Calculations on a neutral Cd monovacancy (site 2 of 2) in CdZnS2 (space group Pmm2) (24 atoms/cell) with PBEsol+SOC (remark: doubtful: the moment doesn't fit the electron count, so bands are partly filled on this k-mesh) yield a total spin magnetic moment of the cell of 1.552 μB, a maximum local spin moment of 0.242 μB and a maximum absolute site-resolved orbital moment m_orb of 0.005 μB.

Calculations on neutral antisite Sc on the Pt sublattice in Sc4Pt2PdAg (space group R-3m) (32 atoms/cell) with r2SCAN+rVV10 yield an electronic DOS in a window of about ±0.4 eV centered on the Fermi energy of 0.732 states/eV per atom.

Calculations on Ga substituting for Al in Sc6Al2CO (space group Fm-3m) (1 in 8) with HSE06 yield an energy of substitution of -0.36 eV.

Calculations on an isolated sheet of HfSe3 with r2SCAN+SOC yield a valence band maximum below the vacuum level of 5.47 eV.

With r2SCAN+SOC, we obtain for Cd on the Mg site (site 1 of 2) in SrMg2Rh (space group R3m) (site fraction 1/16) an energy of substitution of -0.31 eV.

Calculations on SnSi5N8 (space group F-43m) with PET-OMAD-S+D3(BJ) (machine-learned potential) yield a vL (polycrystal) of 10.34 km s⁻¹, an isotropic aggregate VS of 6.151 km s⁻¹ and an elastic Debye temperature θD of 976.8 K.

With HSE06, we obtain for Co2FeSi (space group Fm-3m) (remark: doubtful) a spin polarization ratio near the Fermi energy of 99.86 %.

With r2SCAN+SOC, we obtain for the (0 1 0) facet of TiAlNb2C4 (space group C2/m) (6.2 Å thin film) an E_vac − EF of 3.82 eV.

Calculations on the (1 1 0) facet of InNiGe (space group F-43m) (10.4 Å thin film) with r2SCAN yield an avg. NN distance rNN of 2.516 Å, a z_max − z_min of the slab's atomic positions of 8.697 Å and a separation of the closest pair of atoms of 2.428 Å.

Calculations on Li2TlAsS4 (space group I-42m) with r2SCAN+SOC yield an electron effective mass of 0.89 m0.

Calculations on the (1 0 0) facet of In3AsSSe2 (space group Pmn21) (4.1 Å thin film) with HISS yield an electron affinity χ of 3.48 eV.

Calculations on the (1 0 0) facet of Nb2IrSi2 (space group P4/mbm) (12.2 Å thin film) with optB88-vdW yield an electronic DOS in a window of about ±0.2 eV centered on the Fermi energy of 0.677 states/eV per atom.

Calculations on the (10-11) facet of Ta7V6 (space group R-3m) (4.3 Å thin film) with r2SCAN yield a calculated energy band gap of 0.00 eV.

Calculations on Bi on the S site (site 4 of 4) in Cd4HgS4Se (space group P1) (site fraction 1/12) with optPBE-vdW (remark: doubtful: the moment doesn't fit the electron count, so bands are partly filled on this k-mesh) yield a total spin magnetic moment of the cell of 0.758 μB and a maximum local spin moment of 0.204 μB.

With PBEsol, we obtain for the (10-10) surface of La3RhAl3Sn2 (space group P-62m) (12.9 Å film) an electronic DOS in a window of about ±0.2 eV centered on the Fermi energy of 0.622 states/eV per atom.

With PBEsol+D3(BJ), we obtain for a neutral interstitial Cu atom in BeCdZn2S4 (space group R3m) (32 atoms/cell) (remark: doubtful) a total spin magnetic moment of the cell of 0.024 μB and a maximum local spin moment of 0.002 μB.